Calculated properties

Formula & Space group & System & Functional & Remark & Result \\
\hline
Hf$_{3}$Si$_{3}$N$_{8}$ & R3, rhombohedral & neutral N vacancy (next to 3 Si), 28-atom cell & r2SCAN & - & total spin magnetic moment of the cell 1 Bohr magnetons; largest on-site spin moment 0.085 Bohr magnetons \\
ScGa$_{2}$AlO$_{6}$ & R3, rhombohedral & Sn on the Ga site (site 2 of 2), 1 in 8 & r2SCAN & doubtful & total spin magnetic moment of the cell 0.926 Bohr magnetons \\
Ga$_{2}$Al$_{2}$SnO$_{8}$ & C2/m, monoclinic & neutral Ga vacancy, 39-atom cell & BLYP+D3(BJ) & - & total spin magnetic moment of the cell 3 Bohr magnetons; largest on-site spin moment 0.850 Bohr magnetons \\
cubic BaZrO3 & Pm-3m & neutral Ba interstitial, 40-atom cell & revTPSS & doubtful & total spin magnetic moment of the cell 0.222 Bohr magnetons; largest on-site spin moment 0.058 Bohr magnetons \\
Ti$_{2}$N$_{2}$O & Cc, monoclinic & C on the N site (site 1 of 2), 8.33% C & mBJ & - & total spin magnetic moment of the cell 1 Bohr magnetons; largest on-site spin moment 0.354 Bohr magnetons \\
Mg$_{3}$Zn$_{5}$Te$_{8}$ & Pmm2, orthorhombic & Ag on the Zn site (site 3 of 3), 1 in 10 & PBE & doubtful & total spin magnetic moment of the cell 0.284 Bohr magnetons; largest on-site spin moment 0.054 Bohr magnetons \\
Y$_{2}$TaNbO$_{8}$ & C2, monoclinic & neutral Y vacancy (site 1 of 2), 24-atom cell & r2SCAN & - & total spin magnetic moment of the cell 3 Bohr magnetons; largest on-site spin moment 0.598 Bohr magnetons \\
MgZnO$_{2}$ & Cm, monoclinic & Cu on the Zn site (site 3 of 3), 11.1% Cu & PBEsol+U+D3 & - & total spin magnetic moment of the cell 1 Bohr magnetons; largest on-site spin moment 0.721 Bohr magnetons \\
CoSO$_{4}$ (cobalt sulfate) & Cmcm, orthorhombic & H on the O site (1-fold site), 1 in 24 & PBE & - & total spin magnetic moment of the cell 17 Bohr magnetons; largest on-site spin moment 2.381 Bohr magnetons \\
VCl$_{3}$ (vanadium(III) chloride) & - & Mg on the vanadium site in a sheet, 25% Mg & r2SCAN & - & total spin magnetic moment of the cell 5 Bohr magnetons; largest on-site spin moment 1.836 Bohr magnetons \\
Ge2Si3O10 & C2 & Al substituting for Ge, 1 in 4 & LDA & doubtful & total spin magnetic moment of the cell 0.000 Bohr magnetons; largest on-site spin moment 0.000 Bohr magnetons \\
Mg4AsBr3Cl2 & P31m, trigonal & neutral Mg vacancy (V_Mg) (next to 2 As and 3 Br), 30-atom cell & r2SCAN & - & total spin magnetic moment of the cell 2 Bohr magnetons; largest on-site spin moment 0.365 Bohr magnetons \\
CoCl$_{2}$ (cobalt chloride) & C2/m, monoclinic & neutral Cl vacancy, 36-atom cell & rVV10 & doubtful & total spin magnetic moment of the cell 0.136 Bohr magnetons; largest on-site spin moment 2.455 Bohr magnetons \\
In$_{4}$Ga$_{4}$SSe$_{7}$ & P3m1, trigonal & Zn on the In site (site 2 of 4), 25% Zn & LDA & doubtful & total spin magnetic moment of the cell 0.142 Bohr magnetons; largest on-site spin moment 0.025 Bohr magnetons \\
ScAlO$_{3}$ (scandium aluminate) & R3c, rhombohedral & neutral Al vacancy, 40-atom cell & r2SCAN & - & total spin magnetic moment of the cell 3 Bohr magnetons; largest on-site spin moment 0.464 Bohr magnetons \\
In$_{3}$Ga$_{2}$As$_{3}$Sb$_{2}$ & Cm, monoclinic & neutral Sb vacancy (next to 4 In), 30-atom cell & r2SCAN & doubtful: the moment doesn't fit the electron count, so bands are partly filled on this k-mesh & total spin magnetic moment of the cell 0.556 Bohr magnetons; largest on-site spin moment 0.064 Bohr magnetons \\